{"compound": "full-Heusler HfNi2Sn", "method": "PBEsol+DMFT", "largest long-lived d-shell local moment in the paramagnetic state [μB]": 0.049, "largest unscreened (instantaneous) d-shell local moment [μB]": 0.970, "quasi-particle mass in units of the bare band mass": 1.200}